Simulation summary

trigonal NbMoN₂ in #156 by PBEsol → crystallographic density D_x 7.320 g/cm^3, average nearest-neighbor distance ⟨d_NN⟩ 1.954 Å, length of lattice vector a 3.085 Å, lattice parameter c 5.967 Å, ⟨d_NN⟩ (Nb site, 4-fold coordination) 2.046 Å
SiS2 in P42/nmc by PBE+D3(BJ) → crystallographic density D_x 2.493 g/cm^3, average nearest-neighbor distance ⟨d_NN⟩ 2.157 Å, length of lattice vector a 3.355 Å, lattice parameter c 10.92 Å, minimum pair distance r_min around Si sites 2.157 Å; vs experiment: SiS2 (orthorhombic, Ibam): density = 2.02 g/cm³
Fe3GaC in Pm-3m, spins alternating (111) planes by PBEsol → crystallographic density D_x 8.023 g/cm^3, average nearest-neighbor distance ⟨d_NN⟩ 2.012 Å
zinc blende AlP in #216 by r2SCAN → crystallographic density D_x 2.349 g/cm^3, average nearest-neighbor distance ⟨d_NN⟩ 2.370 Å, length of lattice vector a 5.472 Å, ⟨d_NN⟩ (P site, 4-fold coordination) 2.370 Å; vs experiment: density = 2.4 g/cm³ (cubic, 300 K), a = 5.463 Å (zincblende, 300 K)
Pt2IrIn in P4/mmm by PBEsol → crystallographic density D_x 18.47 g/cm^3, average nearest-neighbor distance ⟨d_NN⟩ 2.776 Å, length of lattice vector a 3.926 Å, lattice parameter c 4.066 Å, ⟨d_NN⟩ (Ir site, 12-fold coordination) 2.810 Å
orthorhombic VRe₃P₄ in #25 by PBE → crystallographic density D_x 10.90 g/cm^3, average nearest-neighbor distance ⟨d_NN⟩ 2.400 Å, length of lattice vector a 3.236 Å, b-axis length 6.150 Å, lattice parameter c 5.614 Å, ⟨d_NN⟩ (Re site, 6-fold coordination) 2.434 Å
orthorhombic Sb₂Al₂P₃As in #38 by PBE → crystallographic density D_x 3.777 g/cm^3, average nearest-neighbor distance ⟨d_NN⟩ 2.462 Å, length of lattice vector a 4.083 Å, b-axis length 7.985 Å, lattice parameter c 12.55 Å, ⟨d_NN⟩ (Sb site, 4-fold coordination) 2.765 Å
tetragonal Sr₂HfTiO₆ in #123 by PBEsol → crystallographic density D_x 6.437 g/cm^3, average nearest-neighbor distance ⟨d_NN⟩ 2.130 Å, length of lattice vector a 4.015 Å, lattice parameter c 7.962 Å, ⟨d_NN⟩ (Ti site, 6-fold coordination) 1.976 Å
rhombohedral Li₂TaVO₆ in #146 by PBEsol → crystallographic density D_x 5.719 g/cm^3, average nearest-neighbor distance ⟨d_NN⟩ 1.858 Å, length of lattice vector a 5.047 Å, lattice parameter c 13.49 Å, ⟨d_NN⟩ (V site, 6-fold coordination) 1.900 Å
tetragonal SnSrTi₂O₆ in #99 by PBEsol → crystallographic density D_x 5.464 g/cm^3, average nearest-neighbor distance ⟨d_NN⟩ 2.013 Å, length of lattice vector a 3.873 Å, lattice parameter c 8.065 Å, ⟨d_NN⟩ (Sn site, 12-fold coordination) 2.799 Å
CsCl-type MgSc by r2SCAN → crystallographic density D_x 2.470 g/cm^3, average nearest-neighbor distance ⟨d_NN⟩ 3.116 Å, length of lattice vector a 3.598 Å, ⟨d_NN⟩ (Sc site, 8-fold coordination) 3.116 Å; vs experiment: a = 3.597 Å (CsCl type, 298 K)
willemite-II Si₃N₄ by PBE → crystallographic density D_x 3.411 g/cm^3, average nearest-neighbor distance ⟨d_NN⟩ 1.756 Å, length of lattice vector a 6.488 Å, ⟨d_NN⟩ (Si site, 4-fold coordination) 1.756 Å; vs experiment: Si3N4 (β, P63/m): density = 3.1 g/cm³ (ceramic, hot-pressed)
PbSi3C4 in Cm by PBEsol → crystallographic density D_x 5.854 g/cm^3, average nearest-neighbor distance ⟨d_NN⟩ 1.927 Å, length of lattice vector a 12.00 Å, b-axis length 3.218 Å, lattice parameter c 5.606 Å, conventional-cell β 117.2 degrees
tetragonal Fe₄Co₃Pt in #123 by PBE → crystallographic density D_x 10.14 g/cm^3, average nearest-neighbor distance ⟨d_NN⟩ 2.467 Å, length of lattice vector a 5.819 Å, lattice parameter c 2.880 Å, ⟨d_NN⟩ (Pt site, 8-fold coordination) 2.602 Å
orthorhombic Sn₄S₂SeTe in #25 by rev-vdW-DF2 → crystallographic density D_x 5.749 g/cm^3, average nearest-neighbor distance ⟨d_NN⟩ 2.712 Å, length of lattice vector a 4.271 Å, b-axis length 4.297 Å, lattice parameter c 11.73 Å, avg. 1NN shell distance (Sn site) 2.929 Å
TeSbBr in P-6m2 by rev-vdW-DF2 → crystallographic density D_x 6.275 g/cm^3, average nearest-neighbor distance ⟨d_NN⟩ 3.141 Å, length of lattice vector a 3.728 Å, lattice parameter c 14.48 Å, ⟨d_NN⟩ (Te site, 6-fold coordination) 3.338 Å